First-principles data

[PBEsol] MnNa₃H₆ (space group R3̄, rhombohedral), -2.4% biaxial strain parallel to (112̄0): volume = 10.2 Å³ per atom